Calculations on Li on Ga's site next to Zr on Ga's site in β-Ga2O3 (C2/m) (charge +1, spin 1, on the Ga site with 4 O at a mean 1.84 Å and the Ga site with 6 O at a mean 2.00 Å, about C1 symmetry, nucleus: O with 1 Li at 1.95 Å and 2 Ga at 2.01 to 2.02 Å, with the most spin) with HSE06 hybrid DFT yield an isotropic hyperfine parameter a for ¹⁷O of -24.2 MHz, a ¹⁷O dipolar hyperfine coupling T (A∥ = a_iso + 2T) of -67.2 MHz, a ¹⁷O quadrupole coupling constant of -14.8 MHz, a quadrupole asymmetry parameter of 0.21, a net unpaired spin inside the atomic Voronoi polyhedron of 0.924 electrons and an atomic s spin population ρ_s (PAW sphere) of 0.013 electrons.